Computed values

Cu2BeSnS4 (copper beryllium tin sulfide) in I-42m, #121 by r2SCAN+rVV10 → ΔEf -0.62 eV per atom
Mg2SiSe4 in Pnma, #62 by HSE → ΔEf -1.05 eV per atom
MgAl2Te4 (magnesium aluminum telluride) in I-4, #82 by r²SCAN → ΔEf -0.72 eV per atom
tin sesquioxide (Sn2O3) in P2_1/c, #14 by HSE → ΔEf -1.51 eV per atom
Sc3S4 in C2/m by r2SCAN+rVV10 → ΔEf -2.19 eV per atom
Y2SbSe in R-3m, #166 by r²SCAN → ΔEf -1.71 eV per atom
Cu2NiO4 (copper nickel oxide) in C2/c, #15 by r2SCAN+U → ΔEf -0.68 eV per atom
W2Mn3Si in P63/mmc by r²SCAN → ΔEf -0.14 eV per atom
MgZnO2 in R-3m by HSE → ΔEf -2.11 eV per atom
intermetallic Ti4GaSn in P-6m2, #187 by GGA-PBEsol → ΔEf -0.39 eV per atom
Na2TiF6 in P321 by HSE → ΔEf -3.37 eV per atom
intermetallic Y3Ag in Pnma, #62 by rev-vdW-DF2 → ΔEf -0.16 eV per atom
Sr4Cu2O7 (strontium copper oxide) in Cmmm, #65 by r2SCAN+U → ΔEf -2.10 eV per atom
CsTlO2 (cesium thallium oxide) in P6_3/mmc, #194 by r²SCAN → ΔEf -1.05 eV per atom
NaV2O4 in Pmmn by r2SCAN+U → ΔEf -2.40 eV per atom
NiTi4S8 (nickel titanium sulfide) in C2/m, #12 by r²SCAN → ΔEf -1.42 eV per atom